Simulation summary

When WTiSe₃Te (No. 156) is calculated with rev-vdW-DF2, the electronic density of states near the Fermi level (within about 0.4 eV) is 0.417 states/eV per atom.
When ordered GeS₀.₅Se₁.₅ (No. 2) is calculated with rev-vdW-DF2, the electronic density of states near the Fermi level (within about 0.4 eV) is 0.467 states/eV per atom.
When Mg2AgZn3 (R-3m) is calculated with DFT (PBEsol), the electronic density of states near the Fermi level (within about 0.4 eV) is 0.253 states/eV per atom.
We ran DFT (PBEsol) on HfV₂Al₂In₂ (No. 44) and found that its electronic density of states near the Fermi level (within about 0.4 eV) is 0.596 states/eV per atom, its GH is 70.58 GPa, its E_Hill is 178.7 GPa, its highest Γ-point phonon frequency of the simulation cell is 359.6 cm-1, its alloy formation enthalpy from the I4/mmm parent compounds HfV₂In₄ and HfV₂Al₄ is 29.34 meV atom⁻¹ and its Poisson's ratio (Hill) is 0.266.
We ran DFT (LDA) on ordered PtS₀.₇₅Se₁.₂₅ (No. 156) (ε_biax = +2% in the (0001) plane) and found that its electronic density of states near the Fermi level (within about 0.4 eV) is 0.265 states/eV per atom.
When Ni2InSn (P4/mmm) is calculated with DFT (LDA), the electronic density of states near the Fermi level (within about 0.4 eV) is 0.348 states/eV per atom.
When WCr₂O₈ (No. 164) (using the WMo₂O₈ cell parameters) is calculated with hybrid DFT (HSE06), the electronic density of states near the Fermi level (within about 0.4 eV) is 0.254 states/eV per atom.
When Ta2NbS6 (Cm) is calculated with r2SCAN+D3(BJ)-ATM+SOC, the electronic density of states near the Fermi level (within about 0.4 eV) is 0.627 states/eV per atom.
We ran r2SCAN+D3(BJ) on ZrTe₃ (zirconium tritelluride) (No. 11) and found that its electronic density of states near the Fermi level (within about 0.4 eV) is 0.281 states/eV per atom.
When NbTeSe₄ (No. 15) is calculated with HLE17, the electronic density of states near the Fermi level (within about 0.4 eV) is 0.522 states/eV per atom.
When NbNiPt (C2/c) is calculated with DFT (LDA), the electronic density of states near the Fermi level (within about 0.4 eV) is 0.684 states/eV per atom.
When LaCo₂NiC (No. 123) is calculated with DFT (PBEsol), the electronic density of states near the Fermi level (within about 0.4 eV) is 0.770 states/eV per atom and the highest Γ-point phonon frequency of the simulation cell is 600.6 cm-1.
We ran hybrid DFT (HSE06) on In2AlGaN3As (Cm) and found that its electronic density of states near the Fermi level (within about 0.4 eV) is 0.091 states/eV per atom.
We ran rVV10 on HfTa2O4 (I41/amd) (remark: doubtful) and found that its electronic density of states near the Fermi level (within about 0.4 eV) is 0.349 states/eV per atom.
When Ta₄NiIr₇ (No. 12) (ε_biax = +1% in the (001) plane) is calculated with DFT (PBEsol), the electronic density of states near the Fermi level (within about 0.4 eV) is 0.592 states/eV per atom, the elastic strain energy is 4.536 meV atom⁻¹ and the mean in-plane stress σ∥ (positive = tensile) is 4.915 GPa.
When Mn2Pd3Cu (P4/mmm) is calculated with LDA (VWN), the electronic density of states near the Fermi level (within about 0.4 eV) is 0.496 states/eV per atom and the largest local magnetic moment (spin contribution) is 3.524 Bohr magnetons.
When ordered Sc₄ZrZn₀.₅Hg₀.₅ (No. 139) ([110] axis strained uniaxially by -2%) is calculated with DFT (r2SCAN), the electronic density of states near the Fermi level (within about 0.4 eV) is 1.272 states/eV per atom, the elastic strain energy is 1.864 meV atom⁻¹ and the longitudinal stress in uniaxial tension (+) or compression (−) is -1.353 GPa.
When ZnTa₃B₈ (No. 191) is calculated with rev-vdW-DF2, the electronic density of states near the Fermi level (within about 0.4 eV) is 0.236 states/eV per atom.
We ran HISS on FePd₃ (No. 166) and found that its electronic density of states near the Fermi level (within about 0.4 eV) is 0.339 states/eV per atom, its near-EF spin polarization is -38.86 % and its largest local magnetic moment (spin contribution) is 3.918 Bohr magnetons. Experiment gives FePd3 (phase not stated) an ordered moment of 3 μB (for Fe).
When Y5Pb2O12 (C2/m) is calculated with WC, the electronic density of states near the Fermi level (within about 0.4 eV) is 0.764 states/eV per atom.
When HfV₂Rh₉ (No. 164) is calculated with HISS, the electronic density of states near the Fermi level (within about 0.4 eV) is 0.373 states/eV per atom and the alloy formation enthalpy from the Pm3̄m parent compounds VRh₃ and HfRh₃ is 14.50 meV atom⁻¹.
When AgInS₂ (silver indium sulfide) (No. 31) is calculated with LAK, the electronic density of states near the Fermi level (within about 0.4 eV) is 0.051 states/eV per atom.
When Ta₅W (No. 12) is calculated with DFT (r2SCAN), the electronic density of states near the Fermi level (within about 0.4 eV) is 1.089 states/eV per atom.
We ran vdW-DF-cx on NbTe (niobium monotelluride) (No. 187) and found that its electronic density of states near the Fermi level (within about 0.4 eV) is 0.696 states/eV per atom.
When Ti₃WCo₂ (No. 123) is calculated with HISS, the electronic density of states near the Fermi level (within about 0.4 eV) is 0.529 states/eV per atom.
We ran vdW-DF2 on SrPd5 (P6/mmm) and found that its electronic density of states near the Fermi level (within about 0.4 eV) is 0.981 states/eV per atom.
When Hf₂AlSiGe (No. 8) is calculated with DFT (r2SCAN), the electronic density of states near the Fermi level (within about 0.4 eV) is 0.368 states/eV per atom, the highest Γ-point phonon frequency of the simulation cell is 430.5 cm-1 and the alloy formation enthalpy from the Immm parent compounds Hf₂AlSi₂ and Hf₂AlGe₂ is 4.926 meV atom⁻¹.
When BaCd₂Ge₂ (No. 69) is calculated with DFT (PBEsol), the electronic density of states near the Fermi level (within about 0.4 eV) is 0.316 states/eV per atom and the highest Γ-point phonon frequency of the simulation cell is 216.6 cm-1.
We ran GFN1-xTB (tight binding) on ordered WNbS₀.₅Se₃.₅ (No. 156) (remark: doubtful: it relaxed to a cell whose proportions differ from the given one's by over 8%) and found that its electronic density of states near the Fermi level (within about 0.4 eV) is 0.608 states/eV per atom.
When PdNi₄ (No. 87) is calculated with AM05, the electronic density of states near the Fermi level (within about 0.4 eV) is 1.529 states/eV per atom, the near-EF spin polarization is -67.46 % and the largest local magnetic moment (spin contribution) is 0.684 Bohr magnetons.
When CaAg₃Ga₂ (No. 65) is calculated with vdW-DF3-opt2, the electronic density of states near the Fermi level (within about 0.4 eV) is 0.369 states/eV per atom.
When FeIr3 (Fmmm) is calculated with DFT (PBEsol), the electronic density of states near the Fermi level (within about 0.4 eV) is 1.050 states/eV per atom, the near-EF spin polarization is 1.95 %, the highest Γ-point phonon frequency of the simulation cell is 229.3 cm-1 and the largest local magnetic moment (spin contribution) is 2.421 Bohr magnetons.